Simulation summary

an isolated neutral Fe–Y atom pair (lowest-energy state found, zero impact parameter, as a function of c.m. collision energy) was studied in scalar-relativistic MP2 (remark: not checked against measurements; far from CCSD(T), as second order isn't enough), where its minimum internuclear distance at a collision energy of 30 eV equals 1.201 Å. an isolated pair of neutral Al and Ba atoms (lowest electronic state found, head-on collision, by centre-of-mass energy) was studied in scalar-relativistic ωB97M-V (remark: not checked against measurements), where its minimum internuclear distance at a collision energy of 1 eV equals 2.396 Å, its minimum internuclear distance at a collision energy of 3 eV equals 2.110 Å, its minimum internuclear distance at a collision energy of 10 eV equals 1.765 Å, its minimum internuclear distance at a collision energy of 30 eV equals 1.454 Å, its minimum internuclear distance at a collision energy of 100 eV equals 1.102 Å and its minimum internuclear distance at a collision energy of 300 eV equals 0.802 Å. Within scalar-relativistic CCSD(T), an isolated neutral Na–Si atom pair (lowest-energy state found, zero impact parameter, as a function of c.m. collision energy) (remark: not checked against measurements) is found to have a minimum internuclear distance at a collision energy of 1 eV of 1.908 Å, a minimum internuclear distance at a collision energy of 3 eV of 1.728 Å, a minimum internuclear distance at a collision energy of 10 eV of 1.392 Å, a minimum internuclear distance at a collision energy of 30 eV of 1.061 Å, a minimum internuclear distance at a collision energy of 100 eV of 0.789 Å and a minimum internuclear distance at a collision energy of 300 eV of 0.581 Å. an isolated neutral Co–Y atom pair (lowest-energy state found, zero impact parameter, as a function of c.m. collision energy) was studied in scalar-relativistic LDA (remark: not checked against measurements), where its minimum internuclear distance at a collision energy of 1000 eV equals 0.590 Å and its minimum internuclear distance at a collision energy of 3000 eV equals 0.4105 Å. Within scalar-relativistic Hartree-Fock, an isolated neutral Cl–Hg atom pair (lowest-energy state found, zero impact parameter, as a function of c.m. collision energy) (remark: not checked against measurements) is found to have a minimum internuclear distance at a collision energy of 1 eV of 1.983 Å, a minimum internuclear distance at a collision energy of 3 eV of 1.850 Å, a minimum internuclear distance at a collision energy of 10 eV of 1.634 Å, a minimum internuclear distance at a collision energy of 30 eV of 1.389 Å, a minimum internuclear distance at a collision energy of 100 eV of 1.098 Å and a minimum internuclear distance at a collision energy of 300 eV of 0.854 Å. Within scalar-relativistic MP2, an isolated neutral C–Au atom pair (lowest-energy state found, zero impact parameter, as a function of c.m. collision energy) (remark: not checked against measurements) is found to have a minimum internuclear distance at a collision energy of 1000 eV of 0.4527 Å and a minimum internuclear distance at a collision energy of 3000 eV of 0.3009 Å. an isolated pair of neutral Rh and Hf atoms (lowest electronic state found, head-on collision, by centre-of-mass energy) was studied in scalar-relativistic Hartree-Fock (remark: not checked against measurements), where its minimum internuclear distance at a collision energy of 300 eV equals 0.938 Å, its minimum internuclear distance at a collision energy of 1000 eV equals 0.713 Å and its minimum internuclear distance at a collision energy of 3000 eV equals 0.526 Å. Within scalar-relativistic PBE0, an isolated pair of neutral Se and Pb atoms (lowest electronic state found, head-on collision, by centre-of-mass energy) (remark: not checked against measurements) is found to have a minimum internuclear distance at a collision energy of 300 eV of 0.953 Å, a minimum internuclear distance at a collision energy of 1000 eV of 0.707 Å and a minimum internuclear distance at a collision energy of 3000 eV of 0.516 Å. an isolated pair of neutral Zn and Pd atoms (lowest electronic state found, head-on collision, by centre-of-mass energy) was studied in scalar-relativistic Hartree-Fock (remark: not checked against measurements), where its minimum internuclear distance at a collision energy of 1000 eV equals 0.615 Å and its minimum internuclear distance at a collision energy of 3000 eV equals 0.4453 Å. an isolated neutral Be–Al atom pair (lowest-energy state found, zero impact parameter, as a function of c.m. collision energy) was studied in scalar-relativistic CCSD(T) (remark: not checked against measurements), where its minimum internuclear distance at a collision energy of 1 eV equals 1.836 Å, its minimum internuclear distance at a collision energy of 3 eV equals 1.594 Å, its minimum internuclear distance at a collision energy of 10 eV equals 1.266 Å, its minimum internuclear distance at a collision energy of 30 eV equals 0.912 Å, its minimum internuclear distance at a collision energy of 100 eV equals 0.615 Å and its minimum internuclear distance at a collision energy of 300 eV equals 0.4157 Å. Within scalar-relativistic ωB97M-V, an isolated neutral Na–Cs atom pair (lowest-energy state found, zero impact parameter, as a function of c.m. collision energy) (remark: not checked against measurements; the basis may hold a barely bound electron too tightly) is found to have a minimum internuclear distance at a collision energy of 3000 eV of 0.351 Å. an isolated neutral Tc–Te atom pair (lowest-energy state found, zero impact parameter, as a function of c.m. collision energy) was studied in scalar-relativistic r2SCAN (remark: not checked against measurements; r2SCAN's free Tc atom has a configuration that isn't the lowest in CCSD(T)), where its minimum internuclear distance at a collision energy of 1 eV equals 1.943 Å, its minimum internuclear distance at a collision energy of 3 eV equals 1.875 Å, its minimum internuclear distance at a collision energy of 10 eV equals 1.722 Å, its minimum internuclear distance at a collision energy of 30 eV equals 1.510 Å and its minimum internuclear distance at a collision energy of 100 eV equals 1.229 Å. Within scalar-relativistic LDA, an isolated neutral K–Zn atom pair (lowest-energy state found, zero impact parameter, as a function of c.m. collision energy) (remark: not checked against measurements) is found to have a minimum internuclear distance at a collision energy of 1000 eV of 0.512 Å and a minimum internuclear distance at a collision energy of 3000 eV of 0.3421 Å. an isolated neutral Si–Xe atom pair (lowest-energy state found, zero impact parameter, as a function of c.m. collision energy) was studied in scalar-relativistic CCSD(T) (remark: not checked against measurements), where its minimum internuclear distance at a collision energy of 1000 eV equals 0.566 Å. an isolated neutral Sb–Tl atom pair (lowest-energy state found, zero impact parameter, as a function of c.m. collision energy) was studied in scalar-relativistic PBE0 (remark: not checked against measurements; lacks spin-orbit coupling, which matters here), where its minimum internuclear distance at a collision energy of 1 eV equals 2.186 Å, its minimum internuclear distance at a collision energy of 3 eV equals 2.040 Å, its minimum internuclear distance at a collision energy of 10 eV equals 1.810 Å, its minimum internuclear distance at a collision energy of 30 eV equals 1.565 Å and its minimum internuclear distance at a collision energy of 100 eV equals 1.285 Å. an isolated neutral Cu–As atom pair (lowest-energy state found, zero impact parameter, as a function of c.m. collision energy) was studied in scalar-relativistic PBE0 (remark: not checked against measurements), where its minimum internuclear distance at a collision energy of 1000 eV equals 0.568 Å and its minimum internuclear distance at a collision energy of 3000 eV equals 0.396 Å.